| Formula | Symmetry | Case | Method | Remark | Result |
|---|---|---|---|---|---|
| (110) cubic IrCoAl2 surface | #225 | 12.4 Å film | RPBE | doubtful: it includes the strain energy of another functional's geometry | surface energy per unit area 1.70 J m-2 |
| tetragonal ordered CdTe0.5Se0.5 | #115 | - | SevenNet-l3i5 (machine-learned potential) | - | θD from the mean sound velocity 157.7 K |
| (001) perovskite BaZrS3 surface | #62 | 10.4 Å film | GGA-PBE | - | ionization potential 5.67 eV |
| (110) B3 MgSe surface | - | 12.6 Å film | rSCAN | - | electron affinity 3.25 eV |
| monoclinic ordered BiSbTe1.5S1.5 | #8 | - | PBE+D3(BJ) | - | excess enthalpy over a mechanical mixture of R3m BiSbTe3 and R3m BiSbS3 33.45 meV per atom |
| orthorhombic ordered CuSe0.5Te0.5 | #25 | neutral Se_i center, 32-atom cell | DFT-LDA | - | near-Fermi-level density of states (DOS, window half-width ≈ 0.4 eV) 0.373 states/eV per atom |
| skutterudite CoSb3 | - | neutral V_Sb center, 32-atom cell, Sb-rich | SevenNet-0 (machine-learned potential) | - | E_f 1.71 eV |
| orthorhombic K2GeAs2 | #72 | neutral Li_i center, 30-atom cell, from the pure elements | revPBE+D3(BJ) | doubtful: it includes the strain energy of another functional's geometry | E_f -0.11 eV |
| delta-GaSe | P63mc | sheet, 3 layers | rev-vdW-DF2 | - | directionally averaged hole effective mass (harmonic mean) 1.849 m0 |
| GaSn | I-4m2 | (100) surface, 11.1 Å film | GGA-PBE | - | average nearest-neighbor distance 2.857 angstrom; separation of the film's two opposite outermost atomic planes 8.473 angstrom; minimum distance between any two atoms 2.851 angstrom |
| cubic ordered Sr0.5Ca0.5Pt3O4 | #200 | - | GGA-PBE | - | ΔHf -1.04 eV atom⁻¹ |
| FeSe | - | sheet | GGA-PBEsol | - | a-axis lattice constant 3.620 angstrom; average nearest-neighbor distance 2.276 angstrom; thickness between the outermost atoms 2.761 angstrom; mean bond length at the Se site for 4-fold coordination 2.276 angstrom |
| trigonal GaAl2As3 | #156 | In_Ga center (site 2 of 2), 1 in 8 | GGA-PBE | - | calculated largest energy gap near the Fermi level 0.836 eV; calculated HOMO-LUMO gap 0.836 eV |
| orthorhombic InGaAlAs3 | #44 | - | WC | - | directionally averaged hole effective mass (harmonic mean) 0.091 m0 |
| trigonal TiNbAlC | #164 | neutral V_Ti center, 32-atom cell | GGA-PBEsol | - | near-Fermi-level density of states (DOS, window half-width ≈ 0.4 eV) 0.554 states/eV per atom |
| trigonal NbSi3C4 | #156 | - | GGA-PBE | - | cell volume per atom 11.5 A^3/atom |
| GaAlNAs | R3m | (11-20) surface, 3.5 Å film | GGA-PBEsol | - | surface energy per unit area 0.27 J m-2 |
| (001) B1 TaC surface | - | 17.9 Å film | GGA-PBE | - | average nearest-neighbor distance 2.202 angstrom; separation of the film's two opposite outermost atomic planes 15.83 angstrom; minimum distance between any two atoms 2.100 angstrom |
| (11-20) hexagonal CoPd surface | #187 | 5.3 Å film | MACE-MPA-0 (machine-learned potential) | - | surface energy per unit area 1.65 J m-2 |
| tetragonal V2CoNiSi2 | #115 | Nb_V center, 1 in 8 | GGA-PBE | - | M_tot per cell 2.929 μ_B; max. atomic spin moment ms 0.466 μ_B |
| Ge4SnSiN8 | R3m | - | GGA-PBEsol | - | relative permittivity εr (electronic contribution, averaged over directions) 6.870; mean long-wavelength refractive index 2.621 |
| tetragonal W14TaMo | #121 | - | r2SCAN+rVV10 | - | near-Fermi-level density of states (DOS, window half-width ≈ 0.4 eV) 0.390 states/eV per atom |
| MoReS4 | - | Bi substituting for Re in a sheet, under +1.6% of biaxial strain in its plane, 16.7% Bi | GGA-PBE | - | thickness between the outermost atoms 3.272 angstrom; ⟨d⟩ from the doped site to its 6 NNs 2.752 angstrom; per-atom area change ΔA/A0 0.000 % |
| rhombohedral ordered Zr0.5Ti0.5N | #166 | - | TPSS | - | near-Fermi-level density of states (DOS, window half-width ≈ 0.4 eV) 0.409 states/eV per atom |